At the r2SCAN+rVV10 level, the reaction O-H* + AlMe2(OiPr) → O-AlMe(OiPr)* + CH4 (first ligand exchange) on hydroxylated α-cristobalite SiO2(101) with 4.9 single silanols per nm² (A = 1.63 nm² per surface cell) shows a TS distance between the H and C atoms that become bonded of 1.57 Å, a TS distance between the Al and O atoms that become bonded of 1.89 Å, a TS bond length of the O–H bond that is cleaved of 1.12 Å, a TS bond length of the Al–C bond that is cleaved of 2.08 Å and a lower bound on the imaginary vibrational wavenumber of the transition state of 810 1/cm.